{"compound": "triclinic GaHgCl4", "space_group": "#2", "system": "at 4 GPa", "method": "evGW@r2SCAN", "calculated direct gap E_g,dir [eV]": 5.369}
{"compound": "monoclinic CdAuTlS2", "space_group": "#13", "method": "DFT (r2SCAN)", "hole effective mass m_h* harmonically averaged over directions [m₀]": 0.990, "G_H [GPa]": 7.14, "Young's modulus (Voigt–Reuss–Hill average) [GPa]": 19.73, "Hill-averaged Poisson ratio": 0.382, "aggregate compressional wave velocity V_P [km/s]": 2.252}
{"compound": "rhombohedral B13N2", "space_group": "#166", "method": "DFT (LDA)", "remark": "doubtful: it includes the strain energy of another functional's geometry", "ΔH_f [eV per atom]": -0.29}
{"compound": "BaLuAuS2Te", "space_group": "Cmcm", "method": "PET-MAD-S 1.6+D3(BJ) (machine-learned potential)", "V/N [Å3/atom]": 26.7}
{"compound": "Nb5Te4", "space_group": "I4/m", "method": "WC", "near-Fermi-level density of states (DOS, window half-width ≈ 0.2 eV) [states/eV per atom]": 0.615}
{"compound": "rhombohedral MoNbN2", "space_group": "#166", "system": "at 6 GPa", "method": "r2SCAN+rVV10", "near-Fermi-level density of states (DOS, window half-width ≈ 0.2 eV) [states/eV per atom]": 0.654, "⟨v_F⟩ [10⁵ m/s]": 5.370}
{"compound": "tetragonal CoIrLu2", "space_group": "#123", "system": "at 5 GPa", "method": "DFT (r2SCAN)", "magnetization M [Bohr magnetons per atom]": 0.14}
{"compound": "V3Cr4", "space_group": "R-3", "system": "at 5 GPa", "method": "DFT (LDA)", "near-Fermi-level density of states (DOS, window half-width ≈ 0.4 eV) [states/eV per atom]": 0.839}